DFT results

At the r2SCAN+rVV10 level, baddeleyite-type (P21/c) ZrO2 with 3.12% of O sites left empty and no charge compensation of the vacancies (clamped to the polar phase's (111) plane at +2% biaxial strain, in its own lowest orientation, Zr32O62 cell) shows an average transverse effective charge Z*T of Zr of 5.23 e and an average transverse effective charge Z*T of O of -2.70 e.
According to RPBE on r2SCAN+rVV10 geometries, a shorted capacitor of wurtzite Al0.67Sc0.33N (0001) on Ti-ended TiN(111) and under Ru(0001) (8 cation planes thick, ordered alloy with zigzag chains of the rarer cation, rock-salt TiN and hcp Ru strained to fit the film, abrupt single-domain model) (remark: not checked against measurements; the bottom electrode is strained by up to 5.6%) has a change in mean electron barrier of both interfaces on polarization reversal (Pup − P_down) of -0.45 eV and a net energy change on reversing the polarization from down to up of -1.37 J/m^2.
At the HSE06 level, Be on Al's site in α-AlF3 (R-3c) (remark: a lower state may be missing; not checked against measurements) shows a luminescence band width at 300 K for capture of an electron by the defect with charge 0 of 1.12 eV.
At the transition-state theory on optB88-vdW//r2SCAN+rVV10 (no better than guessing on published processes) level, the initial uptake of bis(ethylcyclopentadienyl)ruthenium after the inhibitor trimethoxy(propyl)silane (100 Pa; a layer with a one-molecule gap in each cell wherever it stays) on clean (0001) surface of ruthenium versus AlN(0001) with 3/4 ML of NH2 and 1/4 ML of NH3 bound atop the surface Al atoms (precursor at 10 Pa) (remark: r2SCAN+rVV10 missed its lab check on sticking probabilities; first steps on ideal surfaces, not a film's selectivity; this approach missed its lab check on selectivity; uptake on AlN may be too low) shows a log10 of the Ru(0001)/AlN uptake rate ratio at 150 °C of 32.4, a log10 of the Ru(0001)/AlN uptake rate ratio at 250 °C of 27.1 and a log10 of the Ru(0001)/AlN uptake rate ratio at 350 °C of 23.4.
According to a mean-field microkinetic model on rev-vdW-DF2 (worse than guessing on published processes), the Ni(CH2CHCH2)2/purge/AlH3(N(CH3)3)/purge sequence for thermal NiAl ALD on Al/Ni-terminated NiAl(110) (doses: 10 Pa for 2 s then 100 Pa for 10 s, with 5 s purges) (remark: this model missed its lab check; growth from the precursor alone may be false; the model has no sink for the precursor's carbon, so any that stays limits growth; the cycles deposit an excess of the co-reactant's metal, off the film's composition, with solid Al4C3 favoured; the amount may depend on the film's assumed reach; the co-reactant alone keeps depositing its own metal) has a net number of Al atoms deposited per unit area per cycle at 200 °C of 1.3e+07 atoms/nm² and a net number of Ni atoms deposited per unit area per cycle at 200 °C of 3.5 atoms/nm².
At the PBE0-D3(BJ) level, the gas-phase reaction InH2Cl → InH + HCl shows a magnitude of the imaginary frequency at the transition state of 973 cm^-1, a transition-state In-H bond length (bond being broken) of 1.782 Å, a transition-state In-Cl bond length (bond being broken) of 2.733 Å and a transition-state Cl-H bond length (bond being formed) of 1.734 Å.
According to optB88-vdW//rev-vdW-DF2, CHCCCH2CHCO on the (211) surface of rhodium (remark: the same calculation in rev-vdW-DF2 missed its lab check) has a formation energy E_f with respect to gaseous CH4, H2O and H2 of 6.01 eV.
At the CCSD(T)//ωB97X-D3(BJ) level, the gas-phase dissociative ionization e⁻ + BCl(NEtMe) → BCl + NEtMe⁺ (rearranged) + 2 e⁻ (remark: not checked against measurements) shows a thermochemical threshold at 0 K of 8.76 eV.
According to PBEsol, polar orthorhombic (Pca21) HfO2 with Mo on 12.5% of the cation sites and compensating vacancies on 6.25% of the cation sites (stress-free, one quasi-random Hf26Mo4O64 cell) (remark: not checked against measurements) has a unit-cell dimension a of 5.257 Å, a cell parameter b of 4.998 Å and a c-axis lattice parameter of 5.050 Å.
At the B3LYP-D4/C-PCM level, the fifth transition state in the aqueous cleavage of the Si-N bond of Si(NH2)(OH)2-NHSiH3 (a cluster model of silicon nitride) by OH⁻ (3 further explicit waters, etchant at 1 mol/L, associative path; at this point: Si-N breaks and H transfer) shows a Si(central)–N(leaving) bond length of 2.325 Å and a magnitude of the imaginary wavenumber of 149 cm^-1.
At the ωB97M-V//ωB97X-D3(BJ) level, gaseous SnCl(OMe) (name: chloro(methoxo)tin) shows a ΔE_relax (cation, neutral geometry → cation geometry) of -0.64 eV and an energy change on structural relaxation of the anion after vertical electron attachment of -0.26 eV.
At the rev-vdW-DF2 on r2SCAN+rVV10 geometries level, the reaction Al-N + H2 → Al-H + H-N of one molecule with one Al-N bond in amorphous phase of AlN (at one 1.97 Å bond picked as typical, with the attacked Al bonded to 4 N, and the leaving N to 4 Al at angles of 89°, 107° and 112° to the bond) (remark: not checked against measurements; a learned potential made the glass; the search is unsure in glasses with a metal) shows an energy of the molecular precursor state relative to the gas-phase molecule plus the empty glass of 1.28 eV.
According to optB88-vdW//rev-vdW-DF2, the reaction CH3CCHC(CH3)O* → CH3CCHC(CH2)O* + H* on Co/Si-terminated CoSi(100) (remark: not checked against measurements) has a surface reaction energy ΔE, each adsorbate in its own cell of 0.17 eV.
At the LAK on r2SCAN geometries level, an O atom (neighbours Ga at 1.80 Å (which has 4 O), Ga at 1.82 Å (3 O); 2.83 Å from the defect) at an O vacancy (charge +1; the missing O was bonded to 2 In and 2 Ga; nearest metals Ga at 1.7 Å, In at 2.0 Å, In at 2.4 Å, Ga at 2.5 Å and Ga at 3.4 Å) in amorphous In-Ga oxide (In:Ga = 1:2) (remark: not checked against measurements; a learned potential made the glass; this form is never the stable one in HSE06) shows an isotropic ¹⁷O hyperfine constant a_iso of -23.1 MHz, a principal ¹⁷O HFCC (smallest in magnitude) of -8.4 MHz, an intermediate-magnitude principal value of the ¹⁷O hyperfine tensor of -9.0 MHz and a ¹⁷O hyperfine tensor eigenvalue of greatest magnitude of -52.0 MHz.
According to r2SCAN, S at the fcc Ag Σ5 (210)[001] symmetric tilt GB (one solute atom per 0.75 nm²) (remark: only its sign was checked against measurements) has a Rice-Wang change in cleavage work per impurity atom (negative when embrittling), impurity left in place on cleavage of -0.67 eV and a segregation-induced change in ideal work of fracture per unit area, solute staying at its as-cleaved site of -0.14 J/m^2.
According to r2SCAN+rVV10, a shorted capacitor of tetragonal (P4mm) PbTiO3 (001) between RuO2-ended SrRuO3(001) electrodes (9 cation planes thick, ending in PbO, cubic perovskite SrRuO3 strained to fit the film, abrupt single-domain model, planes counted from the interface that the polarization points away from) (remark: not checked against measurements) has a N(EF) in cation plane 7 of 0.0026 per eV per cation, a N(EF) in cation plane 8 of 0.015 per eV per cation and a N(EF) in cation plane 9 of 0.074 per eV per cation.
At the PBEsol (partly with r2SCAN force constants) + T-matrix and Boltzmann transport level, C_In in bixbyite In2O3 (#206) (C2-symmetric In site, charge +1, C relaxed off the site, like an interstitial beside a vacancy, no free-carrier scattering, 1e20 defects/cm³) (remark: the same calculation in r2SCAN missed its lab check on dopants that give free carriers; the defect's scattering is probably a little low; rough, as an atom is too loosely held to be harmonic) shows an avg. phonon-defect relaxation rate 1/τ_def (f = 0.5 THz) of 0.30 ns⁻¹, an avg. phonon-defect relaxation rate 1/τ_def (f = 1 THz) of 4.8 ns⁻¹, an avg. phonon-defect relaxation rate 1/τ_def (f = 1.5 THz) of 28 ns⁻¹, an avg. phonon-defect relaxation rate 1/τ_def (f = 2 THz) of 100 ns⁻¹, an avg. phonon-defect relaxation rate 1/τ_def (f = 3 THz) of 140 ns⁻¹ and an avg. phonon-defect relaxation rate 1/τ_def (f = 4 THz) of 140 ns⁻¹.
According to RPBE//r2SCAN+rVV10, the removal of one surface atom as NiBr2(g) on initially bare NiSi(010), in the setting Pnma, whose b is the shortest axis, after adsorbing 7.1 Br per nm² (1.13 nm² cell) (remark: not checked against measurements; a rebuilt layer, which a real surface needn't reach; an upper bound; the starting surface has a lower form) has a lowest-energy removal cost among the sites examined, any ligands taken off the surface of 2.44 eV.
At the HSE06 level, polar orthorhombic (Pca21) HfO2 with Pb on 6.25% of the cation sites and compensating vacancies on 3.12% of the O sites (stress-free, one quasi-random Hf30Pb2O62 cell) (remark: not checked against measurements) shows a unit-cell dimension a of 5.279 Å, a cell parameter b of 5.029 Å and a c-axis lattice parameter of 5.100 Å.
According to scalar-relativistic r2SCAN, an isolated pair of neutral K and Zr atoms (lowest electronic state found) has a relative energy E_rel of the second-lowest vs. the lowest electronic configuration found at 2.2 Å of 0.33 eV, a relative energy E_rel of the second-lowest vs. the lowest electronic configuration found at 2.4 Å of 0.23 eV, a relative energy E_rel of the second-lowest vs. the lowest electronic configuration found at 2.6 Å of 0.23 eV and a relative energy E_rel of the second-lowest vs. the lowest electronic configuration found at 2.8 Å of 0.25 eV.
According to PBEsol ΔSCF on r2SCAN+rVV10 geometries, an N atom (bonded to H, C and N; donating an H bond to N) of intact adsorbed 1,2,4-triazole on bare TiN(100) (coverage 0.86 per nm²) (remark: not checked against measurements) has a core-level N 1s binding-energy shift (relative to N bonded to H, C and N in gaseous triazole, after adding the adsorbate-free surface's work function) of -3.03 eV.
According to r2SCAN+rVV10 on rev-vdW-DF2 geometries, an ordered monolayer of the carboxylic acid C5H10O2 (R-COOH → RCOO* + ½ H2, R = butyl) on bare Au(111) surface (4.58 molecules per nm², 1 per cell) (remark: not checked against measurements; without the herringbone reconstruction) has an average reaction energy per adsorbate (uncoated surface and gas as reference, negative = favourable) of -0.06 eV and a substrate workfunction (WF) before SAM deposition of 5.25 eV.
According to CCSD(T)//ωB97X-D3(BJ), the gas-phase dissociative electron attachment e⁻ + Sc(vinyl)Cl2 → ScCl2 + C2H3⁻ (remark: not checked against measurements) has a thermochemical threshold at 0 K of 3.22 eV.
According to r2SCAN-D4/SMD//B3LYP-D4 with no outer waters, the aqueous conversion of HP2O7³⁻ (singlet, protonated at phosphoryl O) to HP2O7³⁻ (singlet, closed by a hydrogen bond from an acidic OH to another of its oxygens, protonated at phosphoryl O) (ligand, in any protonation state: pyrophosphate) (remark: not checked against measurements) has a ΔG° at 25 °C of -17.9 kJ mol⁻¹.